{"compound": "Ag2Ba2Se3", "space_group": "C2/m, #12", "method": "r²SCAN+rVV10", "46 component of the elastic stiffness tensor in Voigt notation [GPa]": 1.7}
{"compound": "Ga4RhCoY2", "space_group": "Amm2, #38", "method": "r²SCAN", "11 component of the elastic stiffness tensor in Voigt notation [GPa]": 135, "12 component of the elastic stiffness tensor in Voigt notation [GPa]": 117, "13 component of the elastic stiffness tensor in Voigt notation [GPa]": 64.7, "22 component of the elastic stiffness tensor in Voigt notation [GPa]": 165, "23 component of the elastic stiffness tensor in Voigt notation [GPa]": 68.5, "33 component of the elastic stiffness tensor in Voigt notation [GPa]": 119}
{"compound": "TiSrF5", "space_group": "C2/c, #15", "method": "r²SCAN+U", "remark": "elastically unstable", "11 component of the elastic stiffness tensor in Voigt notation [GPa]": 88.8, "12 component of the elastic stiffness tensor in Voigt notation [GPa]": 7.6, "13 component of the elastic stiffness tensor in Voigt notation [GPa]": 61.5, "22 component of the elastic stiffness tensor in Voigt notation [GPa]": 127, "23 component of the elastic stiffness tensor in Voigt notation [GPa]": 26.2, "33 component of the elastic stiffness tensor in Voigt notation [GPa]": 148}
{"compound": "C10H4N2S6", "space_group": "P-1", "method": "r²SCAN+rVV10", "11 component of the elastic stiffness tensor in Voigt notation [GPa]": 23.3, "12 component of the elastic stiffness tensor in Voigt notation [GPa]": 6.0, "13 component of the elastic stiffness tensor in Voigt notation [GPa]": 10.9, "22 component of the elastic stiffness tensor in Voigt notation [GPa]": 18.7, "23 component of the elastic stiffness tensor in Voigt notation [GPa]": 7.8, "33 component of the elastic stiffness tensor in Voigt notation [GPa]": 58.6}
{"compound": "Ca3Ti2O7", "space_group": "Cmc21", "method": "r²SCAN", "11 component of the elastic stiffness tensor in Voigt notation [GPa]": 263, "12 component of the elastic stiffness tensor in Voigt notation [GPa]": 127, "13 component of the elastic stiffness tensor in Voigt notation [GPa]": 118, "22 component of the elastic stiffness tensor in Voigt notation [GPa]": 249, "23 component of the elastic stiffness tensor in Voigt notation [GPa]": 96.5, "33 component of the elastic stiffness tensor in Voigt notation [GPa]": 224}
{"compound": "GaZn2La3", "space_group": "Cmmm, #65", "method": "r²SCAN", "44 component of the elastic stiffness tensor in Voigt notation [GPa]": 34.4, "55 component of the elastic stiffness tensor in Voigt notation [GPa]": 34.1, "66 component of the elastic stiffness tensor in Voigt notation [GPa]": 12.0}
{"compound": "RuAsSe", "space_group": "P2_1/c, #14", "method": "r²SCAN", "44 component of the elastic stiffness tensor in Voigt notation [GPa]": 91.6, "55 component of the elastic stiffness tensor in Voigt notation [GPa]": 86.9, "66 component of the elastic stiffness tensor in Voigt notation [GPa]": 105, "15 component of the elastic stiffness tensor in Voigt notation [GPa]": 14.8, "25 component of the elastic stiffness tensor in Voigt notation [GPa]": -15.9, "35 component of the elastic stiffness tensor in Voigt notation [GPa]": -21.5}
{"compound": "Pd2NiNb", "space_group": "Pmmn, #59", "method": "r²SCAN", "11 component of the elastic stiffness tensor in Voigt notation [GPa]": 354, "12 component of the elastic stiffness tensor in Voigt notation [GPa]": 128, "13 component of the elastic stiffness tensor in Voigt notation [GPa]": 169, "22 component of the elastic stiffness tensor in Voigt notation [GPa]": 380, "23 component of the elastic stiffness tensor in Voigt notation [GPa]": 141, "33 component of the elastic stiffness tensor in Voigt notation [GPa]": 329}
{"compound": "Ag3PtY2", "space_group": "Pmm2, #25", "method": "r²SCAN", "44 component of the elastic stiffness tensor in Voigt notation [GPa]": 0.3, "55 component of the elastic stiffness tensor in Voigt notation [GPa]": 13.8, "66 component of the elastic stiffness tensor in Voigt notation [GPa]": 23.3}
{"compound": "Au2ScCa", "space_group": "P4/mmm, #123", "method": "r²SCAN", "11 component of the elastic stiffness tensor in Voigt notation [GPa]": 109, "12 component of the elastic stiffness tensor in Voigt notation [GPa]": 64.7, "13 component of the elastic stiffness tensor in Voigt notation [GPa]": 57.6, "33 component of the elastic stiffness tensor in Voigt notation [GPa]": 119, "44 component of the elastic stiffness tensor in Voigt notation [GPa]": 27.8, "66 component of the elastic stiffness tensor in Voigt notation [GPa]": 35.4}
{"compound": "NbLa2KO6", "space_group": "C2/m, #12", "method": "r²SCAN", "11 component of the elastic stiffness tensor in Voigt notation [GPa]": 195, "12 component of the elastic stiffness tensor in Voigt notation [GPa]": 50.0, "13 component of the elastic stiffness tensor in Voigt notation [GPa]": 61.0, "22 component of the elastic stiffness tensor in Voigt notation [GPa]": 205, "23 component of the elastic stiffness tensor in Voigt notation [GPa]": 59.7, "33 component of the elastic stiffness tensor in Voigt notation [GPa]": 152}
{"compound": "ScFeCu2O4", "space_group": "P-3m1, #164", "method": "r²SCAN+U", "11 component of the elastic stiffness tensor in Voigt notation [GPa]": 220, "12 component of the elastic stiffness tensor in Voigt notation [GPa]": 78.7, "13 component of the elastic stiffness tensor in Voigt notation [GPa]": 112, "33 component of the elastic stiffness tensor in Voigt notation [GPa]": 421, "44 component of the elastic stiffness tensor in Voigt notation [GPa]": 22.2, "14 component of the elastic stiffness tensor in Voigt notation [GPa]": 1.3}
{"compound": "Mn5P4", "space_group": "I4/m, #87", "method": "r²SCAN", "16 component of the elastic stiffness tensor in Voigt notation [GPa]": 15.7}
{"compound": "PbCl2-type ThS2", "method": "r²SCAN", "11 component of the elastic stiffness tensor in Voigt notation [GPa]": 160, "12 component of the elastic stiffness tensor in Voigt notation [GPa]": 68.6, "13 component of the elastic stiffness tensor in Voigt notation [GPa]": 68.8, "22 component of the elastic stiffness tensor in Voigt notation [GPa]": 130, "23 component of the elastic stiffness tensor in Voigt notation [GPa]": 71.4, "33 component of the elastic stiffness tensor in Voigt notation [GPa]": 160}
{"compound": "Cr3Co3Te2O16", "space_group": "Cm, #8", "method": "r²SCAN+U", "46 component of the elastic stiffness tensor in Voigt notation [GPa]": -2.0}
{"compound": "La2CaO4", "space_group": "Fd-3m, #227", "method": "r²SCAN", "11 component of the elastic stiffness tensor in Voigt notation [GPa]": 138, "12 component of the elastic stiffness tensor in Voigt notation [GPa]": 74.8, "44 component of the elastic stiffness tensor in Voigt notation [GPa]": 41.3}
{"compound": "Ti3GaAl2", "space_group": "Cmmm", "method": "r²SCAN", "11 component of the elastic stiffness tensor in Voigt notation [GPa]": 194, "12 component of the elastic stiffness tensor in Voigt notation [GPa]": 88.3, "13 component of the elastic stiffness tensor in Voigt notation [GPa]": 88.2, "22 component of the elastic stiffness tensor in Voigt notation [GPa]": 193, "23 component of the elastic stiffness tensor in Voigt notation [GPa]": 88.7, "33 component of the elastic stiffness tensor in Voigt notation [GPa]": 193}
{"compound": "ZnGaAl6", "space_group": "P4/mmm", "method": "r²SCAN", "11 component of the elastic stiffness tensor in Voigt notation [GPa]": 135, "12 component of the elastic stiffness tensor in Voigt notation [GPa]": 62.0, "13 component of the elastic stiffness tensor in Voigt notation [GPa]": 62.7, "33 component of the elastic stiffness tensor in Voigt notation [GPa]": 133, "44 component of the elastic stiffness tensor in Voigt notation [GPa]": 34.8, "66 component of the elastic stiffness tensor in Voigt notation [GPa]": 34.9}
{"compound": "VMnCuO4", "space_group": "Cmcm, #63", "method": "r²SCAN+U", "11 component of the elastic stiffness tensor in Voigt notation [GPa]": 190, "12 component of the elastic stiffness tensor in Voigt notation [GPa]": 76.9, "13 component of the elastic stiffness tensor in Voigt notation [GPa]": 79.0, "22 component of the elastic stiffness tensor in Voigt notation [GPa]": 171, "23 component of the elastic stiffness tensor in Voigt notation [GPa]": 102, "33 component of the elastic stiffness tensor in Voigt notation [GPa]": 225}
{"compound": "Sc4SiTe3", "space_group": "P2/c, #13", "method": "r²SCAN", "11 component of the elastic stiffness tensor in Voigt notation [GPa]": 121, "12 component of the elastic stiffness tensor in Voigt notation [GPa]": 36.0, "13 component of the elastic stiffness tensor in Voigt notation [GPa]": 47.4, "22 component of the elastic stiffness tensor in Voigt notation [GPa]": 116, "23 component of the elastic stiffness tensor in Voigt notation [GPa]": 43.1, "33 component of the elastic stiffness tensor in Voigt notation [GPa]": 110}
{"compound": "Na3YC3O9", "space_group": "Ama2, #40", "method": "r²SCAN", "11 component of the elastic stiffness tensor in Voigt notation [GPa]": 155, "12 component of the elastic stiffness tensor in Voigt notation [GPa]": 39.1, "13 component of the elastic stiffness tensor in Voigt notation [GPa]": 51.6, "22 component of the elastic stiffness tensor in Voigt notation [GPa]": 142, "23 component of the elastic stiffness tensor in Voigt notation [GPa]": 47.9, "33 component of the elastic stiffness tensor in Voigt notation [GPa]": 83.2}
{"compound": "AuPt2Sr5", "space_group": "I4/mcm, #140", "method": "r²SCAN", "11 component of the elastic stiffness tensor in Voigt notation [GPa]": 60.8, "12 component of the elastic stiffness tensor in Voigt notation [GPa]": 25.2, "13 component of the elastic stiffness tensor in Voigt notation [GPa]": 25.4, "33 component of the elastic stiffness tensor in Voigt notation [GPa]": 50.2, "44 component of the elastic stiffness tensor in Voigt notation [GPa]": 9.8, "66 component of the elastic stiffness tensor in Voigt notation [GPa]": 19.8}
{"compound": "Cs3PtP2", "space_group": "C2/c", "method": "r²SCAN+rVV10", "remark": "elastically unstable", "46 component of the elastic stiffness tensor in Voigt notation [GPa]": -3.1}
{"compound": "ZnCuHf4", "space_group": "P4/mmm, #123", "method": "r²SCAN", "11 component of the elastic stiffness tensor in Voigt notation [GPa]": 203, "12 component of the elastic stiffness tensor in Voigt notation [GPa]": 68.9, "13 component of the elastic stiffness tensor in Voigt notation [GPa]": 99.5, "33 component of the elastic stiffness tensor in Voigt notation [GPa]": 165, "44 component of the elastic stiffness tensor in Voigt notation [GPa]": 88.7, "66 component of the elastic stiffness tensor in Voigt notation [GPa]": 52.0}